Computed values

Formula  Symmetry  Case  Theory  Remark  Result
beta-Si₃N₄  -  As_{Si}, total magnetic moment 1 μB for q = 0 and 0 μB for q = -1, metastable configuration at q = -1  HISS  one charge is never the lowest (negative U); one vibration describes it poorly; from an extrapolated curve; such barriers missed their lab check, and real ones can be far lower  classical activation energy for hole capture at charge -1, from the CC diagram 2.07 eV
reaction Ti(CH3CH(CH3)O)3(NH)* → Ti(CH3CH(CH3)O)3* + NH* on N/Ti-terminated TiN(100)  -  -  r²SCAN+rVV10//rev-vdW-DF2  this method puts whole depositions too far uphill  energy of reaction with all species adsorbed separately 2.10 eV
a-InGaZnO₄ (cooling rate 3 K/ps)  -  O atom (bonded to 1 Ga and 2 Zn; to 1 In, 1 Ga and 2 Zn without the defect; 3.84 Å from the defect) at interstitial H (charge -1; as a hydroxyl; nearest metals Ga at 2.3 Å, Ga at 2.5 Å, In at 2.7 Å, In at 2.9 Å and Ga at 2.9 Å)  LAK on r²SCAN geometries  such values missed their lab check; a learned potential made the glass; it may ionize in a larger cell; metals trap two of the electrons, and in HSE06 such forms are almost never as stable as charge +1; includes a lasting rearrangement of the glass  C_Q(¹⁷O) 4.96 MHz
aqueous equilibrium [In(H2O)6]³⁺ + C6H4N3⁻ ⇌ [In(C6H4N3)(H2O)6]²⁺  -  ligand, in any protonation state: benzotriazole  LC-ωPBE-D3(BJ)/SMD//B3LYP-D4 with no outer waters  the same calculation in ωB97M-V/SMD missed its lab check; the method's mean absolute error on like measurements is 8.8 log units  log10 of the association constant at 25 °C 9.3
gas-phase reaction BH2(NMe2) → BH + HNMe2  -  -  transition-state theory on PBE0-D3(BJ)  not checked against measurements; the saddle lies below the separated products  lg(k∞/s⁻¹) at T = 200 °C -40.5; lg(k∞/s⁻¹) at T = 300 °C -30.3; lg(k∞/s⁻¹) at T = 400 °C -23.1
α-cristobalite SiO2(101) with 4.9 single silanols per nm²  -  surface O atom (bonded to Si, and to Si of the adsorbate; level with the adsorbate-free surface's top heavy atom) beside the adsorbed product of the step O-H* + SiMe2(NMe2)2 → O-SiMe(NMe2)2* + CH4, coverage 0.61 per nm²  r²SCAN on r²SCAN+rVV10 geometries  the product may have lower forms  ground-state QTAIM charge of O -1.62 e; Bader charge of O with the core hole (hole charge included) -0.91 e
fluorinated (110) facet of rutile-phase TiO₂ bearing 5.2 terminally bonded and 5.2 bridge-bonded fluorine atoms per nm²  -  etch step *TiF + *O + HF(g) + HF(g) → *TiF-F + *O-H + HF(g) (HF splitting its H-F bond over TiF and O, with a second HF as the proton's relay), A = 1.15 nm² per surface cell  transition-state theory on HSE06-D3(BJ)//r²SCAN+rVV10  not checked against measurements; sensitive to the slab's thickness; the products lie above the transition state; the surface is metastable, as it has a lower form  log10(k/s⁻¹) from the adsorbed state at 25 °C -13.3; log10(k/s⁻¹) from the adsorbed state at 250 °C -3.1; log10(k/s⁻¹) from the adsorbed state at 600 °C 2.3
vacuum-separated Hf₀.₅Zr₀.₅O₂ (111) slab containing 5 cation planes and constructed from the non-centrosymmetric orthorhombic structure (space group Pca2_1)  -  c is the polar axis, cation planes alternate between Hf and Zr, added ion pairs (H⁺ on the negative surface, OH⁻ on the positive), 3 per 1×2 cell of 91 Å²  LDA on r²SCAN+rVV10 geometries  not checked against measurements; sensitive to the arrangement of H  vacuum-level shift on going from the negatively to the positively polarised face 0.72 eV
copper (111) (clean starting surface, added fluorine coverage 4.6 nm⁻²)  -  recoil ejection of CuF from the surface, kick along the outward normal to the group CuF as a whole with ligands that it shared with its neighbours, which has 9 Cu-Cu and 2 F-Cu bonds to the surface and whose Cu lies 1.45 Å below the highest atom, 0.66 nm² cell at 0 K, one trajectory after a recoil of 5.387 eV  r²SCAN molecular dynamics  may be off, as the trajectory didn't conserve energy well  potential energy gain after 15.4 fs 0.64 eV; potential energy gain after 30.9 fs 1.24 eV; potential energy gain after 50.48 fs 2.28 eV; potential energy gain after 70.04 fs 3.13 eV; potential energy gain after 92.92 fs 3.76 eV; potential energy gain after 122.34 fs 4.29 eV
CH₄ on a clean silicon (100) surface, p(2×2) reconstruction with asymmetric (buckled) dimers  -  0.85 intact molecules per nm²  rev-vdW-DF2//r²SCAN+rVV10  the same calculation in r2SCAN+rVV10 missed its lab check  E_ads (negative for stable adsorption) -0.18 eV
W_Ga+H near the a-SiO₂/a-InGaZnO₄ interface (model 2)  -  4.0 angstroms inside the InGaZnO₄ (amorphous) from interface 1  HSE06 hybrid DFT  one site in one model; shallow levels aren't counted  thermodynamically stable charge state for all Fermi levels in the gap of amorphous InGaZnO₄ 4 e
MoO₂(C₂H₄)Br adsorbed on the Mo(110) surface  -  -  r²SCAN+rVV10//rev-vdW-DF2  the same calculation in rev-vdW-DF2 missed its lab check  E_form (ref. Mo(s), HBr(g), CH₄(g), H₂O(g), H₂(g)) -3.45 eV
conversion of aqueous [Hg(NH₃)(H₂O)₅]²⁺ to [Hg(NH₃)(OH)(H₂O)₂]⁺ and H⁺ accompanied by loss of 2 H₂O molecules  -  -  r²SCAN-D4/SMD//B3LYP-D4 with 12 explicit outer waters  the same calculation in ωB97M-V/SMD missed its lab check; the method's mean absolute error on like measurements is 2.6 log units  −log₁₀ K_a (T = 25 °C) 0.6
rutile GeO₂  -  Fᵢ  r2SCAN meta-GGA  -  shortest F–Ge bond length, q = +1 1.87 Å; shortest F–O bond length, q = -1 2.13 Å
TiAl  P4/mmm  randomly placed Ti vacancies, 11.8 per 100 lattice sites, or 24% of the Ti sites  DFT (PBEsol)  the lattice partly rebuilt itself on relaxing; a cell changed shape, which a film might not allow; not fully relaxed  typical Ti–Ti nearest-neighbor distance 2.82 Å; typical separation of Ti from its nearest Al neighbour 2.67 Å; typical Al–Al nearest-neighbor distance 2.73 Å
B2 RuAl  Pm3̄m  Sn_{Al}  DFT (PBEsol)  not checked against measurements  elastic dipole P, with P_ij = P δ_ij (positive for expansion of the host) 8.7 eV
hexagonal GaN  -  Pt_{Ga}, μ_tot(q = 0) = 3 μB, μ_tot(q = -1) = 2 μB  DD-r²SCAN  the carrier changes its orbital on the way; such barriers missed their lab check, and real ones can be far lower  ΔE_b for e⁻ capture (Marcus), initial charge state 0 0.09 eV; classical activation energy for hole capture at charge -1, from the CC diagram 1.97 eV; Marcus hole-capture barrier, q = -1 1.69 eV
a-HfO₂  -  one Ar atom, diffusion bottleneck of a single cell, in an Hf4O4 ring, centered 2.03 Å from the closest atom of the guest-free glass, closest contact d(Ar–O) = 2.41 Å  r²SCAN+rVV10  not checked against measurements; a learned potential made the glass; bonds of the glass change; a lower path may be missing  activation energy for permeation, from the gas phase to the top of the easiest path through the glass 4.18 eV; activation energy for diffusion, from the most stable site to the top of the easiest path through the glass 2.76 eV; zero-point contribution to the permeation barrier 0.04 eV
gas-phase dissociative ionization e⁻ + TiCpCl → TiCp + Cl⁺ + 2 e⁻  -  -  B2GP-PLYP-D3(BJ)//ωB97X-D3(BJ)  not checked against measurements; a ground state's spin is unsure  thermochemical threshold at 0 K 18.38 eV
gas-phase ion-pair formation e⁻ + NMe2Pr → (CH3)2NCHCH2CH3⁺ + H⁻ + e⁻  -  parent molecule: N,N-dimethylpropylamine  PBE0-D3(BJ)//ωB97X-D3(BJ)  not checked against measurements  thermochemical threshold at 0 K 8.23 eV
In-Ga-Zn oxide (amorphous, 1:3:2 metal atomic ratio)  -  O atom (bonded to 3 Ga and 1 Zn; 2.79 Å from the defect) at an O vacancy holding two H (charge 0; as two H on metals; the missing O was bonded to 1 Ga and 3 Zn; nearest metals Ga at 1.8 Å, Zn at 2.0 Å, Zn at 2.2 Å, Zn at 2.2 Å and Ga at 3.0 Å)  r2SCAN meta-GGA  such values missed their lab check; a learned potential made the glass  C_Q(¹⁷O) -2.21 MHz; electric field gradient asymmetry parameter 0.72
gas-phase dissociation AlMe2(OPh) → AlMe(OPh) + CH3  -  -  B2GP-PLYP-D3(BJ)//ωB97X-D3(BJ)  not checked against measurements  bond dissociation energy D_0 3.48 eV
CH₃CH(CH₃)CH₃* dissociation to CH₃C(CH₃)CH₃* + H* at the (101̄5) surface of ruthenium  -  -  RPBE//rev-vdW-DF2  the reactant is unbound in this method, so this means little  activation energy from the adsorbed reactant 0.75 eV
gas-phase reaction Al(NEt2)3 + HF → AlF(NEt2)2 + HNEt2  -  -  CCSD(T)//PBE0-D3(BJ)  not checked against measurements  heat of reaction at 298 K (ΔH, negative if exothermic) -109.8 kJ/mol
the reaction SiHOCH(CH2N(CH3)2)(CH3)* → dmap* + SiH* on Ni-terminated δ-Ni2Si(100) (axes b < a < c)  -  dmap: 1-dimethylamino-2-propoxide  RPBE//rev-vdW-DF2  -  activation energy from the adsorbed reactant 1.14 eV
Co/Si-terminated CoSi₂(110) with adsorbed cyclo-CH(CH₂CH₃)CH₂CH₂CH₂CH₂  -  -  rev-vdW-DF2  this method missed its lab check  adsorption energy (negative values indicate binding) -0.69 eV; ΔE_form (ref. CH₄(g) and H₂(g)) 3.95 eV
alpha-Al2O3  R-3c  P on Al's site, net spin 0 μB at charge -2 and 1 μB at charge -3  HSE06 hybrid DFT  one charge is never the lowest (negative U); from an extrapolated curve; such barriers missed their lab check, and real ones can be far lower  ΔE_b for e⁻ capture (Marcus), initial charge state -2 0.22 eV
(benzene)(1,3-cyclohexadiene)ruthenium adsorbed on bare W(110)  -  0.88 intact molecules per nm²  r²SCAN+rVV10  partly dissociated, with a bond stretched by over 18%  surface preparation energy (distortion to the adsorption geometry) 0.37 eV; adsorbate distortion energy 7.04 eV; interaction energy (E_int) of the distorted fragments, adsorbate and surface -11.13 eV; non-local van der Waals contribution to the adsorption energy -1.34 eV
regular O atom near the a-Al₂O₃/a-InGa₃Zn₂O₈ interface  -  0.3 Å into the amorphous InGa3Zn2O8 from interface 1, total charge +1, reaction: O-H → H on another O, sought towards the channel's middle  r²SCAN + harmonic transition-state theory  one path at one site in one model; only H's modes are counted; no tunnelling; not checked against measurements  deuterium kinetic isotope effect (k_H/k_D) on the forward rate constant at 125 °C 3.5; deuterium kinetic isotope effect (k_H/k_D) on the forward rate constant at 400 °C 2.3; k_r,H/k_r,D at 125 °C 3.5; k_r,H/k_r,D at 400 °C 2.3
the reaction Co(iPr-amd)2* + O* → Co(CH3CH(CH2)NC(CH3)NCH(CH3)CH3)(iPr-amd)* + OH* on Co(0001)  -  iPr-amd: N,N'-diisopropylacetamidinate  rev-vdW-DF2  the barrier may be far too high, as the path may not begin at the reactant's lowest pose  breaking C-H bond distance at the TS 1.42 Å; hydrogen-oxygen distance in the activated complex (bond being formed) 1.20 Å; magnitude of the imaginary frequency at the transition state in the rigid-slab approximation 1296 cm^-1; Q_ads^TS (Bader, net) -1.60 e; zero-point energy contribution to the forward activation barrier -0.15 eV
zinc-blende GaP  F-43m  interstitial Si, charge +2  DFT (PBEsol)  from a small supercell, whose images affect the defect strongly  isotropic on-site force constant of Si 8.5 eV/Å²
gas-phase dissociative ionization e⁻ + Mo(iPrCp)H2 → MoH2 + iPrCp⁺ (rearranged) + 2 e⁻  -  -  ωB97M-V//ωB97X-D3(BJ)  not checked against measurements  thermochemical threshold at 0 K 10.56 eV